Calculated properties

| compound | space group | system | method | remark | result |
|---|---|---|---|---|---|
| NaInS2 | R-3m | - | r2SCAN+rVV10 | - | density ρ 4.06 g/cm³; formation energy with respect to competing phases -81 meV atom⁻¹; cohesive energy E<sub>c</sub> 3.60 eV/atom |
| triclinic Ba<sub>12</sub>Sr<sub>5</sub>PtU<sub>6</sub>O<sub>36</sub> | P-1 | - | HSE06 | - | net magnetic moment μ 0.00 μ_B/atom |
| monoclinic MgNi<sub>26</sub>Pd<sub>2</sub>In<sub>8</sub>Ga<sub>3</sub>N<sub>8</sub>(001) surface | Pm | spin polarization neglected | r2SCAN | - | E<sub>surf</sub> 1.07 J/m² |
| orthorhombic lutetium tungstate | - | - | r2SCAN | - | G-modulus 20 GPa; E-modulus 51 GPa |
| Rb5Ce2GdS8 | C2/m | - | r2SCAN+rVV10 | - | B<sub>0</sub> 39 GPa |
| rhombohedral ordered Mg<sub>0.75</sub>Zn<sub>0.25</sub>O | R-3m | - | r2SCAN+rVV10 | - | net magnetic moment μ 0.00 μ_B/atom |
| La6WO12 | R-3 | - | r2SCAN | - | density ρ 6.60 g/cm³; formation energy with respect to competing phases -15 meV atom⁻¹; cohesive energy E<sub>c</sub> 6.95 eV/atom |
| rhombohedral LaAlF<sub>6</sub> | R-3 | - | HSE06 | - | Raman scattering efficiency of the strongest peak above 50 cm⁻¹ (HSE06) 22.2 10⁻⁹ per cm and steradian; HSE06 Raman efficiency summed over all non-longitudinal modes above 50 cm⁻¹ 52.3 10⁻⁹ per cm and steradian; area of the dominant Raman line normalised to that of the whole spectrum, from the HSE06 hybrid functional 42 %; ω<sub>max</sub>(Γ) in HSE06 without LO-TO splitting 612 cm^-1 |
| monoclinic TlCu<sub>12</sub>In<sub>6</sub>Al<sub>5</sub>S<sub>24</sub> | C2 | - | r2SCANh | - | net magnetic moment μ 0.00 μ_B/atom |
| orthorhombic BeSi<sub>4</sub>O<sub>9</sub> | Ccc2 | - | a search for surface states (r2SCAN) | - | calculated surface band gap 6.24 eV |
| monoclinic NdYBI<sub>8</sub> | C2 | - | r2SCAN | 4f moments left out | net magnetic moment μ 0.00 μ_B/atom |
| tetragonal Sc<sub>7</sub>Ga(AsO<sub>4</sub>)<sub>8</sub> | I-42m | neutral O vacancy (V<sub>O</sub>) | r2SCAN | - | total magnetic moment change ΔM upon vacancy formation 0.00 μ_B |
| cubic Ca<sub>3</sub>SnSe<sub>4</sub> | Pm-3m | - | HSE06 | - | calculated electronic band gap 0.32 eV |
| PbHfGe4O12 | C2/m | (112) surface | r2SCAN+rVV10 | about 0.6 eV less on a face of like energy | ionisation energy I at the semilocal level 8.20 eV; electron affinity χ from a semilocal functional 6.39 eV |
| tetragonal NbO(AsO<sub>4</sub>) | P4/n | - | r2SCAN+rVV10 | - | B<sub>0</sub> 67 GPa |
| orthorhombic BaLa<sub>3</sub>Ga<sub>4</sub> | Pmm2 | - | r2SCAN+rVV10 | - | B<sub>0</sub> 35 GPa |
| monoclinic BeSnF<sub>4</sub> | Cm | - | r2SCAN+rVV10 | - | formation energy from the elements -2.97 eV/atom |
| α-cobalt sulfate | - | - | r2SCAN+U | - | net magnetic moment μ 0.00 μ_B/atom |
| Sc2SbSe | R-3m | - | r2SCAN | - | weighted surface energy γ̄ (Wulff shape) 0.51 J/m²; proportion of the equilibrium particle surface occupied by the dominant facet type 100 %; flatness of the Wulff polyhedron 1; elongation of the Wulff polyhedron 1.01; degree of sphericity of the equilibrium crystal habit 0.81; formation energy E<sub>f</sub> of 5 nm NPs -1.348 eV/atom |
| B3S3Cl3 | P63/m | (20-21) surface | r2SCAN+rVV10 | - | E<sub>surf</sub> 0.10 J/m² |
| Ta7W | Pm-3 | - | r2SCAN+rVV10 | - | net magnetic moment μ 0.00 μ_B/atom |
| ZrCuSiAs-type LaZnAsO(102) surface | - | - | r2SCAN | on (102), nearest to La and O | final-state energy for CH<sub>4</sub> dissociation onto adjacent sites (r2SCAN) 1.05 eV |
| TiGe2N4 | P21/m | - | r2SCAN | - | density ρ 4.58 g/cm³; cohesive energy E<sub>c</sub> 5.10 eV/atom |
| rhombohedral barium arsenate | R-3m | - | r2SCAN | - | electronic contribution to the dielectric constant 3.29; frequency of the lowest Γ-point optical mode 50 cm^-1; ω<sub>max</sub>(Γ) with LO–TO splitting 890 cm^-1 |
| KLaF4 | I41/amd | - | r2SCAN | - | density ρ 4.13 g/cm³; formation energy with respect to competing phases 22 meV atom⁻¹; cohesive energy E<sub>c</sub> 5.39 eV/atom |
| triclinic Cu<sub>2</sub>TiCl<sub>6</sub> | P-1 | - | r2SCAN+rVV10 | - | net magnetic moment μ 0.00 μ_B/atom |
| trigonal AlMo<sub>3</sub>Si<sub>2</sub>ON<sub>8</sub>H<sub>3</sub> | P3m1 | - | r2SCAN+D4 | - | net magnetic moment μ 0.00 μ_B/atom |
| Li2PbCd21Se24 | R3 | - | r2SCAN+rVV10 | - | density ρ 5.50 g/cm³; formation energy with respect to competing phases 32 meV atom⁻¹; cohesive energy E<sub>c</sub> 2.79 eV/atom |
| cubic zirconium monoxide | Pm-3m | - | r2SCAN | - | density ρ 6.27 g/cm³; formation energy with respect to competing phases 231 meV atom⁻¹; cohesive energy E<sub>c</sub> 6.93 eV/atom; total DOS at the Fermi energy 0.78 per eV per atom |
| orthorhombic Hf<sub>2</sub>TiO<sub>6</sub>(010) surface | Pbcn | - | r2SCAN+U | - | E<sub>surf</sub> 1.34 J/m² |
| AgInHfS4 | Imma | - | r2SCAN+rVV10 | - | density ρ 5.67 g/cm³; formation energy with respect to competing phases 7 meV atom⁻¹; cohesive energy E<sub>c</sub> 4.62 eV/atom |
| rhombohedral NaLa<sub>4</sub>As<sub>2</sub>Te<sub>3</sub> | R-3m | - | r2SCAN | - | G-modulus 26 GPa; E-modulus 66 GPa |